| crystal | case | functional | remark | result |
|---|---|---|---|---|
| phosphorus interstitial in amorphous Ti$_{42}$C$_{17}$N$_{41}$ | relaxation started from the biggest holes in the network, averaged over sites | DFT-r2SCAN | a learned potential made the glass | Q$_{B}$(P) at the TS of the lowest-E$_{a}$ hop 0.02 e; volume of the Bader basin of P at the easiest hop's saddle 17.5 Å³; local magnetic moment of P at the transition state of the lowest-barrier jump 0.0 μ_B; minimum P–neighbour separation at the saddle point of the most facile hop 1.87 Å |
| unsupported 2-cation-layer (010) slab cleaved from ferroelectric o-HfO$_{2}$ (Pca21) | without surface passivation, polar axis along [001] | r²SCAN+rVV10 | not checked against measurements | surface formation energy (mean of both faces) 2.19 J/m^2; energy with respect to the bulk monoclinic (P21/c) phase 1845.1 meV per cation; energy of the parent bulk crystal relative to the bulk monoclinic (P21/c) phase 44.8 meV per cation; magnitude of the vacuum potential step across the slab 0.01 eV |